DFT results

Within optB88-vdW//r2SCAN+rVV10, the reaction [C4H9S]* + HfCl4 → Cl* + [C4H9S]HfCl3 at a full inhibitor layer of butanethiol (bound by BuSH + NH2* → C4H9S* + NH3; 3.8 per nm²), less one molecule per cell, on monoclinic HfO₂(001) (aminated, bridging NH₂: 3.8 nm⁻², bridging OH: 3.8 nm⁻²) (lateral cell area: 1.06 nm²) (remark: not checked against measurements; in the adsorbed product the ligand only bridges to the surface; the slab has a lower form) is found to have a reaction energy (from the separated reactants to the adsorbed products) of -1.19 eV.